Task: estimate the r²SCAN+D3(BJ) result for CdClI in P2/m.
Answer: relative energy E_rel (reference: C2/m ordering) 4.365 meV atom⁻¹

Task: estimate the HSE06+D3(BJ) result for PtHf3Se8 in P1 (P1 order) (remark: doubtful: it includes the strain energy of another functional's geometry).
Answer: relative energy E_rel (reference: C2/m ordering) 27.86 meV atom⁻¹

Task: estimate the DFT (PBEsol) result for Pb2STe in Cm.
Answer: relative energy E_rel (reference: C2/m ordering) -7.460 meV atom⁻¹

Q: What does HSE06 hybrid DFT give for TaLi2O3 in C2/m (Immm order) (remark: doubtful: it includes the strain energy of another functional's geometry)?
A: The relative energy E_rel (reference: C2/m ordering) is 14.14 meV atom⁻¹.